Q: What does PBEsol give for a neutral H self-interstitial (Hᵢ) in trigonal SrBeAsH (space group P3m1, #156) (cell size N_atoms = 36)?
A: The theoretical largest energy gap near the Fermi level is 1.176 eV and the theoretical energy of the lowest unoccupied state relative to the highest occupied state is 0.000 eV.

Task: estimate the r2SCAN+D3(BJ) result for Ta replacing Ge (Ta_{Ge}) in stannite Cu₂ZnGeTe₄ (1 out of 4) (remark: doubtful: the moment doesn't fit the electron count, so bands are partly filled on this k-mesh).
Answer: theoretical energy of the lowest unoccupied state relative to the highest occupied state 0.000 eV

Q: What does r2SCAN give for La2IrAu3Ga4 (space group C222)?
A: The N(E) within ~0.4 eV of E_F is 0.524 states/eV per atom.

Q: What does HSE06 give for the (101̄0) face of rhombohedral SrCa₂MgAu₄ (space group R3̄m, #166) (7.2 Å slab) (remark: doubtful: it includes the strain energy of another functional's geometry)?
A: The E_surf is 0.66 J/m^2.